First-principles data

SrTi2Nb2O6 (P4/mmm, tetragonal) was studied in r²SCAN+U, where its shear modulus equals 103 GPa, its elastic modulus equals 263 GPa, its Poisson ratio equals 0.28, its mass density equals 5.74 g/cm3, its K equals 194 GPa and its A^U equals 0.43.